formula & space group & system & method & lowest optical phonon at the zone centre (negative if imaginary) [cm⁻¹] \\
\hline
CaTiO$_2$Te & P3m1 & [0001]–[1$\bar{1}$00] shear strain: +2.25% & DFT (PBE) & 99.17 \\
Fe$_3$Co$_2$Pd$_2$ & R3m & - & SevenNet-0 (machine-learned potential) & -73.36 \\
In3Al3P2As4 & Cm & - & PET-OMat-S (machine-learned potential) & 46.92 \\
ordered Hf$_{0.25}$Zr$_{0.75}$S$_2$ & P$\bar{4}$3m & - & MACE-MPA-0 (machine-learned potential) & 11.34 \\
MgTe & P63mc & - & DFT (PBEsol) & 28.60 \\
AgSbZr$_2$O$_6$ & P4/mmm & - & SevenNet-0 (machine-learned potential) & -266.4 \\
Cd2TiSiO6 & P4/mmm & - & SevenNet-l3i5 (machine-learned potential) & -237.1 \\
LiMg$_2$Pt & Fm$\bar{3}$m & (001)-plane biaxial strain: -0.5% & PET-OMAD-S (machine-learned potential) & 159.0 \\